MoCl5 adsorbed on a full inhibitor layer of (dimethylamino)trimethylsilane (bound by SiMe3(NMe2) + H* → SiC3H9* + C2H7N; 3.1 per nm²), less one molecule per cell, on hydroxylated monoclinic HfO2(-111), with 2.3 terminal OH and 2.3 bridging OH per nm² (1.31 nm² cell) was studied in transition-state theory on r²SCAN+rVV10 (remark: not checked against measurements; the reference layer relaxed to a lower form; with estimated vibrations), where its Arrhenius activation energy of molecular desorption (400 °C) equals 1.32 eV, its log10 of the prefactor of molecular desorption in s⁻¹ (400 °C) equals 19.1, its log10 of the rate constant of molecular desorption in s⁻¹ (250 °C) equals 6.4, its log10 of the rate constant of molecular desorption in s⁻¹ (400 °C) equals 9.2 and its log10 of the rate constant of molecular desorption in s⁻¹ (550 °C) equals 11.0.